According to r²SCAN, La4Pd12Si [Im-3m] has a per-atom electron population of the occupied Si(3p) states of 2.9 and an occupied Si 3p band center relative to the Fermi level of -3.91 eV.

According to r²SCAN, PtNb4Ta [P2_1/m, #11] has a per-atom electron population of the occupied Ta(5d) states of 4.0, an occupied Ta 5d band center relative to the Fermi level of -1.95 eV, a per-atom electron population of the occupied Nb(4d) states of 4.2, an occupied Nb 4d band center relative to the Fermi level of -1.98 eV, a per-atom electron population of the occupied Pt(5d) states of 8.8 and an occupied Pt 5d band center relative to the Fermi level of -4.18 eV.

At the r2SCAN+rVV10 level, C6H7BrN2O2 [Fdd2] shows a per-atom electron population of the occupied C(2p) states of 2.7, a carbon 2p band centre (filled states only, valence band top at zero) of -4.75 eV, a per-atom electron population of the occupied H(1s) states of 0.6, a hydrogen 1s band centre (filled states only, valence band top at zero) of -6.40 eV, a per-atom electron population of the occupied O(2p) states of 4.4 and an oxygen 2p band centre (filled states only, valence band top at zero) of -3.63 eV.

At the r²SCAN level, Nb3O [R-3c, #167] shows a per-atom electron population of the occupied Nb(4d) states of 4.0, an occupied Nb 4d band center relative to the Fermi level of -2.25 eV, a per-atom electron population of the occupied O(2p) states of 4.8 and an occupied O 2p band center relative to the Fermi level of -8.36 eV.

At the r²SCAN level, Pd5HfAs [P4/mmm, #123] shows a per-atom electron population of the occupied As(4p) states of 3.6 and an occupied As 4p band center relative to the Fermi level of -4.94 eV.

At the r²SCAN level, Ru3PuC [Pm-3m, #221] shows a per-atom electron population of the occupied C(2p) states of 3.1 and an occupied C 2p band center relative to the Fermi level of -5.66 eV.

According to r²SCAN, Ba8Ag2Sn [P1] has a per-atom electron population of the occupied Sn(5p) states of 4.3 and an occupied Sn 5p band center relative to the Fermi level of -1.16 eV.

At the r2SCAN+U+rVV10 level, BaMnSn2F8 [P-1] shows a per-atom electron population of the occupied Sn(5p) states of 0.9, a tin 5p band centre (filled states only, valence band top at zero) of -4.31 eV, a per-atom electron population of the occupied F(2p) states of 5.7 and a fluorine 2p band centre (filled states only, valence band top at zero) of -4.36 eV.

At the r²SCAN level, CdPb6TeO10 [C222_1, #20] shows a per-atom electron population of the occupied Pb(6s) states of 1.7, a lead 6s band centre (filled states only, valence band top at zero) of -5.62 eV, a per-atom electron population of the occupied Pb(6p) states of 1.1, a lead 6p band centre (filled states only, valence band top at zero) of -2.59 eV, a per-atom electron population of the occupied Cd(4d) states of 9.9 and a cadmium 4d band centre (filled states only, valence band top at zero) of -6.68 eV.

At the r²SCAN level, BaCrS2 [P4/nmm] shows a per-atom electron population of the occupied Ba(5p) states of 6.0, an occupied Ba 5p band center relative to the Fermi level of -14.02 eV, a per-atom electron population of the occupied Cr(3d) states of 4.8, an occupied Cr 3d band center relative to the Fermi level of -2.64 eV, a per-atom electron population of the occupied S(3p) states of 5.1 and an occupied S 3p band center relative to the Fermi level of -3.92 eV.

According to r2SCAN+rVV10, InCs4Cl5 [I4, #79] has a per-atom electron population of the occupied Cs(5p) states of 6.0, a cesium 5p band centre (filled states only, valence band top at zero) of -7.47 eV, a per-atom electron population of the occupied In(5s) states of 1.8, an indium 5s band centre (filled states only, valence band top at zero) of -2.13 eV, a per-atom electron population of the occupied In(5p) states of 0.9 and a per-atom electron population of the occupied Cl(3p) states of 5.7.

At the r²SCAN level, PtGe4 [P4/nbm, #125] shows a per-atom electron population of the occupied Pt(5d) states of 8.8, an occupied Pt 5d band center relative to the Fermi level of -4.53 eV, a per-atom electron population of the occupied Ge(4s) states of 1.6, an occupied Ge 4s band center relative to the Fermi level of -8.06 eV, a per-atom electron population of the occupied Ge(4p) states of 2.4 and an occupied Ge 4p band center relative to the Fermi level of -4.12 eV.

According to r²SCAN, Ca2LaNi4Al2 [C2/m] has a per-atom electron population of the occupied Al(3p) states of 2.6 and an occupied Al 3p band center relative to the Fermi level of -2.53 eV.

At the r²SCAN level, IrRh2Sc [Cmmm, #65] shows a per-atom electron population of the occupied Sc(3d) states of 1.9, an occupied Sc 3d band center relative to the Fermi level of -2.89 eV, a per-atom electron population of the occupied Rh(4d) states of 8.3, an occupied Rh 4d band center relative to the Fermi level of -2.84 eV, a per-atom electron population of the occupied Ir(5d) states of 7.9 and an occupied Ir 5d band center relative to the Fermi level of -3.14 eV.

According to r²SCAN, NbRb2O2F3 [Pnma, #62] has a per-atom electron population of the occupied F(2p) states of 5.7 and a fluorine 2p band centre (filled states only, valence band top at zero) of -2.50 eV.

At the r²SCAN level, PbTeF6 [P2_1/c, #14] shows a per-atom electron population of the occupied Te(5p) states of 1.5, a tellurium 5p band centre (filled states only, valence band top at zero) of -4.84 eV, a per-atom electron population of the occupied F(2p) states of 5.6 and a fluorine 2p band centre (filled states only, valence band top at zero) of -3.15 eV.

At the r2SCAN+rVV10 level, Sn3LaSe6 [P2_1/m, #11] shows a per-atom electron population of the occupied Se(4p) states of 4.5 and an occupied Se 4p band center relative to the Fermi level of -2.93 eV.

At the r²SCAN level, Cu44Sr7As23 [Fm-3m, #225] shows a per-atom electron population of the occupied Cu(3d) states of 9.8, an occupied Cu 3d band center relative to the Fermi level of -3.12 eV, a per-atom electron population of the occupied As(4s) states of 1.7, an occupied As 4s band center relative to the Fermi level of -11.60 eV, a per-atom electron population of the occupied As(4p) states of 4.3 and an occupied As 4p band center relative to the Fermi level of -3.88 eV.

At the r²SCAN level, RuNi3Y2Ge4 [P-4m2, #115] shows a per-atom electron population of the occupied Ge(4s) states of 1.4, an occupied Ge 4s band center relative to the Fermi level of -9.35 eV, a per-atom electron population of the occupied Ge(4p) states of 3.0 and an occupied Ge 4p band center relative to the Fermi level of -3.71 eV.

At the r2SCAN+rVV10 level, Pd2Ba3Sb3 [Cmcm, #63] shows a per-atom electron population of the occupied Sb(5p) states of 4.2 and an occupied Sb 5p band center relative to the Fermi level of -2.08 eV.

At the r²SCAN level, GdPdAuSi2 [I-4m2] shows a per-atom electron population of the occupied Au(5d) states of 9.5, an occupied Au 5d band center relative to the Fermi level of -5.81 eV, a per-atom electron population of the occupied Si(3p) states of 3.0 and an occupied Si 3p band center relative to the Fermi level of -3.90 eV.

At the r²SCAN level, SnIn2Mg9 [P4/mmm, #123] shows a per-atom electron population of the occupied Sn(5p) states of 4.1 and an occupied Sn 5p band center relative to the Fermi level of -2.72 eV.

According to r²SCAN, Ga9Ni3Ca2 [C2/c, #15] has a per-atom electron population of the occupied Ni(3d) states of 8.9, an occupied Ni 3d band center relative to the Fermi level of -2.28 eV, a per-atom electron population of the occupied Ga(4s) states of 1.1, an occupied Ga 4s band center relative to the Fermi level of -6.59 eV, a per-atom electron population of the occupied Ga(4p) states of 2.3 and an occupied Ga 4p band center relative to the Fermi level of -3.79 eV.

According to r²SCAN, samarium barium copper oxide [Pmmm, #47] has a per-atom electron population of the occupied O(2p) states of 5.1 and an occupied O 2p band center relative to the Fermi level of -2.62 eV.

According to r²SCAN, Zn2AgSr3Ba3 [P-62m, #189] has a per-atom electron population of the occupied Ba(5p) states of 6.0, an occupied Ba 5p band center relative to the Fermi level of -14.48 eV, a per-atom electron population of the occupied Ag(4d) states of 9.9, an occupied Ag 4d band center relative to the Fermi level of -4.77 eV, a per-atom electron population of the occupied Zn(3d) states of 10 and an occupied Zn 3d band center relative to the Fermi level of -7.18 eV.

At the r²SCAN level, Ga3Pd2RhMg3 [P-62m, #189] shows a per-atom electron population of the occupied Rh(4d) states of 8.5, an occupied Rh 4d band center relative to the Fermi level of -2.73 eV, a per-atom electron population of the occupied Pd(4d) states of 9.5, an occupied Pd 4d band center relative to the Fermi level of -3.34 eV, a per-atom electron population of the occupied Ga(4s) states of 1.3 and an occupied Ga 4s band center relative to the Fermi level of -6.53 eV.

According to r²SCAN, SnIn8Ag2 [P-1, #2] has a per-atom electron population of the occupied Sn(5s) states of 1.5, an occupied Sn 5s band center relative to the Fermi level of -6.78 eV, a per-atom electron population of the occupied Sn(5p) states of 2.4 and an occupied Sn 5p band center relative to the Fermi level of -3.00 eV.

According to r²SCAN, ordered BaPd3In0.5Al0.5 [C2/m, #12] has a per-atom electron population of the occupied In(5p) states of 2.2, an occupied In 5p band center relative to the Fermi level of -2.40 eV, a per-atom electron population of the occupied Al(3p) states of 2.1 and an occupied Al 3p band center relative to the Fermi level of -2.67 eV.

According to r2SCAN+rVV10, C24H24N4O4Si [P-1, #2] has a per-atom electron population of the occupied N(2p) states of 3.8, a nitrogen 2p band centre (filled states only, valence band top at zero) of -4.06 eV, a per-atom electron population of the occupied H(1s) states of 0.7, a hydrogen 1s band centre (filled states only, valence band top at zero) of -5.20 eV, a per-atom electron population of the occupied Si(3p) states of 1.3 and a silicon 3p band centre (filled states only, valence band top at zero) of -7.22 eV.

According to r2SCAN+rVV10, barium oxide [P6_3/m, #176] has a per-atom electron population of the occupied Ba(5p) states of 6.0, a barium 5p band centre (filled states only, valence band top at zero) of -10.97 eV, a per-atom electron population of the occupied O(2p) states of 5.4 and an oxygen 2p band centre (filled states only, valence band top at zero) of -1.00 eV.

According to r²SCAN, SrCu [Pnma] has a per-atom electron population of the occupied Cu(3d) states of 9.9 and an occupied Cu 3d band center relative to the Fermi level of -2.89 eV.

According to r²SCAN, AgMg3Ba [P6_3/mmc, #194] has a per-atom electron population of the occupied Ba(5p) states of 6.0, an occupied Ba 5p band center relative to the Fermi level of -13.87 eV, a per-atom electron population of the occupied Ag(4d) states of 9.9 and an occupied Ag 4d band center relative to the Fermi level of -5.29 eV.